Calculated properties

gaseous TiCl4(PH3) (name: tetrachloro(phosphine)titanium) was studied in PBE0-D3(BJ)//ωB97X-D3(BJ) (remark: not checked against measurements), where its adiabatic EA with the anion optimized to a complex of weakly interacting fragments equals 2.75 eV and its VDE of the anionic complex of weakly interacting fragments equals 3.35 eV. gaseous ReI5 (name: rhenium pentaiodide) was studied in CCSD(T)//ωB97X-D3(BJ) (remark: not checked against measurements), where its EA_adiab equals 3.82 eV. Within PBE0-D3(BJ)//ωB97X-D3(BJ), gaseous Sn(OH)(iPr-amd) (name: (N,N'-diisopropylacetamidinato)(hydroxo)tin) (remark: not checked against measurements; the ion is at best metastable; a dipole-bound anion wouldn't show in this basis) is found to have an EA_adiab of 0.00 eV. gaseous WCp(CO)2 (name: dicarbonyl(cyclopentadienyl)tungsten) was studied in ωB97M-V//ωB97X-D3(BJ) (remark: a ground state's spin is unsure), where its EA_adiab equals 1.47 eV. gaseous Zr(SiMe3)(OMe)3 (name: trimethoxo(trimethylsilyl)zirconium) was studied in ωB97M-V//ωB97X-D3(BJ) (remark: not checked against measurements; the ion is at best metastable; a dipole-bound anion wouldn't show in this basis), where its EA_adiab equals -0.05 eV. gaseous MoO(NH2)(iPr-amd) (name: amido(N,N'-diisopropylacetamidinato)oxomolybdenum) was studied in ωB97M-V//ωB97X-D3(BJ) (remark: not checked against measurements), where its EA_adiab equals 0.13 eV. Within PBE0-D3(BJ)//ωB97X-D3(BJ), gaseous RhCp(NCMe) (name: (acetonitrile)(cyclopentadienyl)rhodium) (remark: not checked against measurements; the ion may have a lower form) is found to have an EA_adiab of 1.10 eV. Within B2GP-PLYP-D3(BJ)//ωB97X-D3(BJ), gaseous Hf(NMe2)3(NSi2H6) (name: tris(dimethylamido)(disilylamido)hafnium) (remark: not checked against measurements; the ion is at best metastable) is found to have an EA_adiab of -0.40 eV and a vertical photodetachment energy of the anion of 0.82 eV. Within r2SCAN-D4//ωB97X-D3(BJ), gaseous SiF3(hmds) (name: (bis(trimethylsilyl)amino)trifluorosilane) (remark: not checked against measurements; the ion is at best metastable; a dipole-bound anion wouldn't show in this basis) is found to have an EA_adiab of -0.61 eV. gaseous Cu(dmae) (name: (2-dimethylaminoethoxo)copper) was studied in ωB97M-V//ωB97X-D3(BJ) (remark: not checked against measurements), where its EA_adiab equals 0.36 eV. Within ωB97M-V//ωB97X-D3(BJ), gaseous Si(allyl)Cl2 (name: (allyl)dichlorosilicon) (remark: not checked against measurements) is found to have an EA_adiab of 2.47 eV. gaseous GaMe2(iPr-amd) (name: (N,N'-diisopropylacetamidinato)dimethylgallium) was studied in PBE0-D3(BJ)//ωB97X-D3(BJ) (remark: not checked against measurements; the ion is at best metastable; a dipole-bound anion wouldn't show in this basis), where its EA_adiab equals -0.79 eV. gaseous Fe(CO)2(NCMe) (name: (acetonitrile)dicarbonyliron) was studied in ωB97M-V//ωB97X-D3(BJ) (remark: not checked against measurements; spin-contaminated), where its EA_adiab equals 1.47 eV. gaseous TaO(OH)(OtBu)2 (name: bis(tert-butoxo)(hydroxo)oxotantalum) was studied in B2GP-PLYP-D3(BJ)//ωB97X-D3(BJ) (remark: not checked against measurements; the ion is at best metastable), where its adiabatic EA with the anion optimized to a complex of weakly interacting fragments equals 0.01 eV and its VDE of the anionic complex of weakly interacting fragments equals 3.54 eV. gaseous CuCl(NMe3) (name: chloro(trimethylamine)copper) was studied in ωB97M-V//ωB97X-D3(BJ) (remark: not checked against measurements; the ion is at best metastable; a dipole-bound anion wouldn't show in this basis), where its adiabatic EA with the anion optimized to a complex of weakly interacting fragments equals -0.34 eV. gaseous Ga(NHMe)3 (name: tris(methylamido)gallium) was studied in CCSD(T)//ωB97X-D3(BJ) (remark: not checked against measurements; the ion is at best metastable), where its EA_adiab equals -0.19 eV and its vertical photodetachment energy of the anion equals 0.63 eV. gaseous WCp2 (name: bis(cyclopentadienyl)tungsten) was studied in B2GP-PLYP-D3(BJ)//ωB97X-D3(BJ) (remark: this method's mean absolute error is over its lab check's limit), where its EA_adiab equals 0.56 eV. gaseous V(SiH3)3 (name: tris(silyl)vanadium) was studied in CCSD(T)//ωB97X-D3(BJ) (remark: not checked against measurements), where its adiabatic EA with rearrangement of the anion equals 2.53 eV and its vertical detachment energy of the rearranged negative ion equals 3.30 eV. Within ωB97M-V//ωB97X-D3(BJ), gaseous SbCl(OiPr) (name: chloro(isopropoxo)antimony) (remark: not checked against measurements) is found to have an EA_adiab of 1.55 eV. gaseous Ir(vtms) (name: (vinyltrimethylsilane)iridium) was studied in ωB97M-V//ωB97X-D3(BJ) (remark: not checked against measurements), where its EA_adiab equals 0.75 eV. Within r2SCAN-D4//ωB97X-D3(BJ), gaseous BMe2(AsH3) (name: (arsine)dimethylboron) (remark: not checked against measurements; the neutral has a lower form; this method's vertical and adiabatic electronic energies are in an impossible order, so at least one is poor) is found to have an adiabatic EA with rearrangement of the anion of 3.22 eV. Within CCSD(T)//ωB97X-D3(BJ), gaseous CuCl (name: copper monochloride) is found to have an EA_adiab of 1.33 eV. gaseous TiH3 (name: titanium trihydride) was studied in B2GP-PLYP-D3(BJ)//ωB97X-D3(BJ) (remark: this method's mean absolute error is over its lab check's limit), where its EA_adiab equals 1.09 eV. Within ωB97M-V//ωB97X-D3(BJ), gaseous Te(NHtBu) (name: (tert-butylamido)tellurium) (remark: not checked against measurements) is found to have an EA_adiab of 1.57 eV.